{"formula": "Sr₂ZnIn₃", "sg": "Cm, monoclinic", "xc": "DFT (r2SCAN)", "average interband ε2 from 800 to 2500 nm": 22.9, "spectrally averaged (700–1350 nm) volume-normalised absorption of a small nanosphere in water [μm² per μm³]": 4.4, "spectrally averaged (400–700 nm) volume-normalised absorption of a small nanosphere in water [μm² per μm³]": 13.0}
{"formula": "Ba₂TaNb₄O₉", "sg": "P4/mmm, tetragonal", "xc": "DFT (r2SCAN)", "average interband ε2 from 800 to 2500 nm": 7.5, "spectrally averaged (700–1350 nm) volume-normalised absorption of a small nanosphere in water [μm² per μm³]": 8.3, "spectrally averaged (400–700 nm) volume-normalised absorption of a small nanosphere in water [μm² per μm³]": 18.9}
{"formula": "C54 TiSi₂", "sg": "Fddd, orthorhombic", "xc": "DFT (r2SCAN)", "average interband ε2 from 800 to 2500 nm": 21.3, "spectrally averaged (700–1350 nm) volume-normalised absorption of a small nanosphere in water [μm² per μm³]": 5.7, "spectrally averaged (400–700 nm) volume-normalised absorption of a small nanosphere in water [μm² per μm³]": 11.1}
{"formula": "Fe13Ga3", "sg": "Pm-3m", "xc": "DFT (r2SCAN)", "average interband ε2 from 800 to 2500 nm": 35.1, "spectrally averaged (700–1350 nm) volume-normalised absorption of a small nanosphere in water [μm² per μm³]": 5.8, "spectrally averaged (400–700 nm) volume-normalised absorption of a small nanosphere in water [μm² per μm³]": 16.4}
{"formula": "Y3IrGa3", "sg": "C2/m", "xc": "DFT (r2SCAN)", "average interband ε2 from 800 to 2500 nm": 31.6, "spectrally averaged (700–1350 nm) volume-normalised absorption of a small nanosphere in water [μm² per μm³]": 6.2, "spectrally averaged (400–700 nm) volume-normalised absorption of a small nanosphere in water [μm² per μm³]": 18.0}
{"formula": "ScZr₃", "sg": "P6₃/mmc, hexagonal", "xc": "DFT (r2SCAN)", "average interband ε2 from 800 to 2500 nm": 42.9, "spectrally averaged (700–1350 nm) volume-normalised absorption of a small nanosphere in water [μm² per μm³]": 4.3, "spectrally averaged (400–700 nm) volume-normalised absorption of a small nanosphere in water [μm² per μm³]": 12.5}
{"formula": "Er₃Co₂Ge₄", "sg": "C2/m, monoclinic", "xc": "DFT (r2SCAN)", "average interband ε2 from 800 to 2500 nm": 32.9, "spectrally averaged (700–1350 nm) volume-normalised absorption of a small nanosphere in water [μm² per μm³]": 6.1, "spectrally averaged (400–700 nm) volume-normalised absorption of a small nanosphere in water [μm² per μm³]": 14.4}
{"formula": "Pd₅SnTe₂", "sg": "Pbam, orthorhombic", "xc": "DFT (r2SCAN)", "average interband ε2 from 800 to 2500 nm": 42.7, "spectrally averaged (700–1350 nm) volume-normalised absorption of a small nanosphere in water [μm² per μm³]": 5.0, "spectrally averaged (400–700 nm) volume-normalised absorption of a small nanosphere in water [μm² per μm³]": 20.3}